Ni<sub>2</sub>P (nickel phosphide) [#140] by PBEsol+DMFT -> largest long-lived d-shell local moment in the paramagnetic state 0.062 μB, largest equal-time local magnetic moment of any d shell 0.981 μB, ratio of the quasiparticle effective mass to the band mass 1.265
Ge3Sn2SeTe4 [Imm2], +3% biaxial strain in the (001) plane, other dimensions held by DFT-HSE06 -> mean nearest-neighbour (NN) spacing 2.856 Å, shortest center-to-vertex distance in the Te coordination polyhedron 2.813 Å, longest Te–X distance (X = first-shell neighbor) 3.493 Å
AuCuFe<sub>2</sub>O<sub>4</sub> (gold copper iron oxide) [#187] by SevenNet-l3i5 (machine-learned potential) -> lowest zone-centre optic mode frequency (negative when imaginary) 47.62 cm-1
CaSn2Te3 [P-3m1], +1% biaxial strain in the (0001) plane by BEEF-vdW -> directionally averaged hole effective mass (harmonic mean) 0.164 m0, strain energy per atom 1.188 meV per atom, half-trace of the in-plane stress tensor (compression negative) 0.554 GPa